Computed values

| compound | space group | functional | result |
|---|---|---|---|
| ordered Hf0.5Zr0.5PdCuIn | P-4m2, #115 | r2SCAN | electrons per atom (filled shells, Hf 5d) 3.1; band centre from the Fermi level (filled shells, Hf 5d) -2.58 eV; electrons per atom (filled shells, Zr 4d) 3.1; band centre from the Fermi level (filled shells, Zr 4d) -2.33 eV; electrons per atom (filled shells, Pd 4d) 9.2; band centre from the Fermi level (filled shells, Pd 4d) -3.63 eV |
| MgPd6Au5 | Immm, #71 | r2SCAN | electrons per atom (filled shells, Pd 4d) 9.5; band centre from the Fermi level (filled shells, Pd 4d) -2.09 eV; electrons per atom (filled shells, Au 5d) 9.7; band centre from the Fermi level (filled shells, Au 5d) -3.97 eV |
| Tl3Bi2AsTe6 | C2/m, #12 | r2SCAN+rVV10 | electrons per atom (filled shells, Bi 6p) 2.6; band centre from the valence band top (filled shells, Bi 6p) -3.65 eV; electrons per atom (filled shells, As 4s) 2.0; band centre from the valence band top (filled shells, As 4s) -10.62 eV; electrons per atom (filled shells, As 4p) 2.9; band centre from the valence band top (filled shells, As 4p) -3.95 eV |
| Y5NiRh4 | P4/mmm, #123 | r2SCAN | electrons per atom (filled shells, Y 4d) 2.0; band centre from the Fermi level (filled shells, Y 4d) -2.48 eV; electrons per atom (filled shells, Ni 3d) 8.9; band centre from the Fermi level (filled shells, Ni 3d) -1.79 eV; electrons per atom (filled shells, Rh 4d) 8.4; band centre from the Fermi level (filled shells, Rh 4d) -2.48 eV |